| compound | symmetry | system | functional | result |
|---|---|---|---|---|
| Ta9Ir8AuGa2Si7 | I-4m2 | - | DFT-r2SCAN | V/N 17.5 Å³ per atom |
| Sc3CS2 | No. 164 | - | DFT-r2SCAN | V/N 16.0 Å³ per atom |
| LiMgAlF6 | No. 149 | temperature: 300 | DFT-r2SCAN | maximum directional lattice thermal conductivity at 300 K from the Boltzmann transport equation with r2SCAN 8.12 W m-1 K-1; κL (avg., isotopically pure, 300 K, r2SCAN-BTE) 7.90 W m-1 K-1; τ_4ph⁻¹/τ_tot⁻¹ for heat-carrying modes (r2SCAN-BTE, T = 300 K) 5.0 %; Λ50 at 300 K (phonon BTE, r2SCAN) 18.4 nm; r2SCAN phonon thermal conductivity in the a direction at 300 K from Boltzmann transport theory 7.73 W m-1 K-1; κ_lat,b (300 K, BTE, r2SCAN) 7.73 W m-1 K-1 |
| Sn6As7P | C2 | temperature: 300 | r2SCAN+rVV10 | maximum directional lattice thermal conductivity at 300 K from the Boltzmann transport equation with r2SCAN 7.57 W m-1 K-1; κL (avg., isotopically pure, 300 K, r2SCAN-BTE) 7.19 W m-1 K-1; τ_4ph⁻¹/τ_tot⁻¹ for heat-carrying modes (r2SCAN-BTE, T = 300 K) 10.0 %; Λ50 at 300 K (phonon BTE, r2SCAN) 99.2 nm; r2SCAN phonon thermal conductivity in the a direction at 300 K from Boltzmann transport theory 7.05 W m-1 K-1; κ_lat,b (300 K, BTE, r2SCAN) 6.76 W m-1 K-1 |